First-principles data

| Compound | Space group | System | Theory | Remark | Heat of formation [eV per atom] | lab value |
|---|---|---|---|---|---|---|
| AlIn<sub>2</sub>N<sub>3</sub> | P3m1, trigonal | - | PET-OMat-S (machine-learned potential) | - | -0.4 | - |
| Li<sub>2</sub>GeBr<sub>4</sub> | I4/mmm, tetragonal | - | BEEF-vdW | - | -1.1 | - |
| HgF | I4/mmm, tetragonal | - | r2SCAN+D3(BJ) | - | -1.3 | formation enthalpy = -242 kJ/mol |
| HgPb<sub>3</sub>S<sub>4</sub> | P4/mmm, tetragonal | - | GGA-PBEsol | - | -0.4 | - |
| CoMn<sub>5</sub> | Amm2, orthorhombic | - | GGA-PBEsol | - | -0.1 | - |
| CrNb<sub>3</sub>ZrN<sub>5</sub> | Imm2, orthorhombic | - | TM | doubtful: it includes the strain energy of another functional's geometry | -1.1 | - |
| CaCuZn2Se4 | I-42m | - | PET-OMat-S (machine-learned potential) | - | -0.7 | - |
| NiTiSi<sub>3</sub> | Cmmm, orthorhombic | - | r²SCAN | - | -0.4 | - |
| KLaCl4 | P4/mmm | - | BEEF-vdW | - | -2.4 | - |
| ordered Mg<sub>0.5</sub>Cd<sub>0.5</sub>S<sub>0.25</sub>Se<sub>0.75</sub> | P3m1, trigonal | - | LDA | - | -0.9 | - |
| In<sub>3</sub>O | P6<sub>3</sub>22, hexagonal | - | WC | doubtful: it includes the strain energy of another functional's geometry | -0.4 | - |
| Hg2Be3Se5 | R3m | - | SCAN+rVV10 | doubtful: it includes the strain energy of another functional's geometry | -0.5 | - |
| Sn<sub>3</sub>SeTe<sub>2</sub> | I4/mmm, tetragonal | - | PET-MAD-S 1.6 (machine-learned potential) | - | -0.3 | - |
| WSrF<sub>6</sub> | Fm-3m, cubic | I4/m symmetry prior to optimization | GGA-PBEsol | - | -2.9 | - |
| In<sub>2</sub>PdCoZr<sub>2</sub>Mg<sub>2</sub> | P-4m2, tetragonal | - | SevenNet-l3i5 (machine-learned potential) | doubtful: it relaxed to a cell whose proportions differ from the given one's by over 8% | -0.2 | - |
| HfNbSnS6 | P-31c | - | MACE-MPA-0 (machine-learned potential) | doubtful: it includes the strain energy of another functional's geometry | -0.9 | - |